- monoclinic PtPdV6Si3Ge (space group Pm, no. 6): DFT-r2SCAN avg. distance from Si to its 10 NNs 2.599 Å, avg. distance from Ge to its 10 NNs 2.633 Å